Task: estimate the ωB97M-V/SMD//B3LYP-D4 result for the aqueous cleavage of the Ge-Si bond of GeH2(OH)-SiH3 (a cluster model of SiGe) by F⁻ (3 further explicit waters, etchant at 1 mol/L, associative path) (remark: this method missed its lab check; ωB97M-V's barriers for Ge and SiGe are far above those from measured etch rates).
Answer: effective activation Gibbs energy at 25 °C (maximum rise above the lowest preceding minimum, reactants included) 136.4 kJ/mol, log10 of the per-bond transition state theory rate in s⁻¹ at 25 °C in 1 M etchant -11.1 and dilute-limit log k at 25 °C (k = second-order Eyring rate constant per bond in M⁻¹ s⁻¹) -11.1

Task: estimate the r²SCAN+rVV10 result for a C atom (in C12H34N4Zr; bonded to 3 H and C; C-C 1.53 Å; one of 3 alike) of reacted Zr(NEtMe)4 (turned into C12H34N4Zr (with H2 from the slab, on O)) on α-cristobalite SiO2(101) surface with 4.9 single silanol groups per nm² (0.61 nm⁻² coverage) (remark: other products may be lower).
Answer: length of the C–H bond 1.09 Å and height along the surface normal, measured from the adsorbate-free slab's topmost heavy atom 5.0 Å

Task: estimate the scalar-relativistic r²SCAN result for the isolated neutral Na–Kr diatomic system (lowest-lying state found, measured from the free-atom dissociation limit) (remark: not checked against measurements).
Answer: interatomic potential energy U(r) at r = 0.2 Å 7614.4 eV, interatomic potential energy U(r) at r = 0.25 Å 4793.9 eV, interatomic potential energy U(r) at r = 0.3 Å 3144.3 eV, interatomic potential energy U(r) at r = 0.35 Å 2140.0 eV, interatomic potential energy U(r) at r = 0.4 Å 1510.9 eV and interatomic potential energy U(r) at r = 0.45 Å 1104.7 eV

Q: What does r2SCAN meta-GGA give for AlN [P6_3mc, no. 186] (B4 structure, biaxial tension with ε_xx = ε_yy and σ_zz = 0, z ⊥ (0001))?
A: The volumetric strain under a biaxial strain of 0.8% is 1.2 %, the volumetric strain under a biaxial strain of 2% is 2.9 %, the volumetric strain under a biaxial strain of 4% is 5.5 %, the volumetric strain under a biaxial strain of 5% is 6.6 %, the volumetric strain under a biaxial strain of 6% is 7.8 % and the volumetric strain under a biaxial strain of 7% is 8.3 %.

Q: What does r²SCAN + T-matrix and Boltzmann transport give for the point defect Pd_C in cubic diamond (C) (defect charge +1, spin moment 1 μ_B, 1×10²⁰ defects per cm³, phonon-electron scattering not included) (remark: this method missed its lab check on dopants that give free carriers; leaves out scattering by the defect's spin or reorientation; rough, as its spin state depends on the k-points)?
A: The phonon thermal conductivity k_ph at 300 K for a Casimir length of 20 nm is 61.0 W/m-K, the phonon thermal conductivity k_ph at 300 K for a Casimir length of 100 nm is 157 W/m-K and the phonon thermal conductivity k_ph at 300 K for a Casimir length of 1000 nm is 272 W/m-K.

Task: estimate the a collision-limit estimate on ωB97M-V//PBE0-D3(BJ) with Lindemann falloff result for the gas-phase reaction SiH2Br2 → SiH2Br + Br (remark: not checked against measurements).
Answer: common logarithm of an upper bound to k in s⁻¹ at 300 °C, N2 bath gas at 100 Pa -19.9

Task: estimate the r2SCAN meta-GGA result for a free-standing 1.21 nm thick (100) film of TaAs [I41md] (7 atomic layers) (remark: magnetic here, unlike the bulk, perhaps spuriously; functionals differ widely on its moments).
Answer: N(E_F) 0.257 states/(eV atom)

Task: estimate the r²SCAN + Landauer transport result for the C49 ZrSi2(001) homojunction at an interfacial O coverage of 7.3 atoms nm⁻² (layers listed bottom to top, close-packed directions aligned) (remark: this method missed its lab check on sharp joins of pure metals; an idealized interface; may not be converged; a lower structure may exist).
Answer: areal resistance 6.09 fΩ m², ⟨R⟩, average electron reflection probability 69.4 % and Landauer conductance per unit area 0.1138 ×10¹⁵ S/m²

Task: estimate the r2SCAN meta-GGA result for a free-standing 1.81 nm thick (111) film of Ta [Im-3m] (19 atomic layers, 300 K, current along [10-1], by projection on atomic spheres) (remark: magnetic here, unlike the bulk, perhaps spuriously; functionals differ widely on its moments).
Answer: proportion of the total ballistic conductance G_bal in atomic plane 1, counting from the top 4.5 %, proportion of the total ballistic conductance G_bal in atomic plane 2, counting from the top 4.1 %, proportion of the total ballistic conductance G_bal in atomic plane 3, counting from the top 3.4 %, proportion of the total ballistic conductance G_bal in atomic plane 4, counting from the top 5.0 %, proportion of the total ballistic conductance G_bal in atomic plane 5, counting from the top 5.0 % and proportion of the total ballistic conductance G_bal in atomic plane 6, counting from the top 5.4 %

Task: estimate the r²SCAN with a full core hole result for an O atom (neighbours Ga at 1.99 Å (which has 5 O), In at 2.12 Å (6 O), In at 2.19 Å (6 O), In at 2.19 Å (6 O)) in amorphous InGaZnO4 (pristine, quenched model 6, 1 eV broadening, energies calibrated against the measured ZnO peak) (remark: such values missed their lab check; a learned potential made the glass).
Answer: E_onset (O K-edge, σ = 0.25 Mb) 532.30 eV, normalized first moment of the O K-edge XAS spectrum over 528–548 eV 538.61 eV, location of the 1st of 3 maxima in the O K-edge absorption cross-section 534.3 eV, O K-edge absorption peak energy (2nd of 3 peaks) 538.0 eV and O K-edge XANES peak position (peak 3 of 3) 540.0 eV

Task: estimate the HSE06 hybrid DFT result for a near-interface Si dangling bond with three C neighbours in SiO2 on the polar 4H-SiC surfaces (0.8 Å into the 4H-SiC from interface 1, the Si face, (0001), of 4H-SiC against SiO2, total charge 0, reaction: Si-H + NH3 → Si-NH2 + H2) (remark: one path at one site in one model; the bonds that change differ from those named; more than one step, with one saddle converged; not checked against measurements).
Answer: ΔE‡ (forward) 1.83 eV and barrier height for the reverse reaction 1.65 eV

Task: estimate the rev-vdW-DF2 result for SrCp2 adsorbed on bare Cu(111) (1.14 intact molecules per nm²).
Answer: d_min(Sr_ads-Cu_surf) 3.15 Å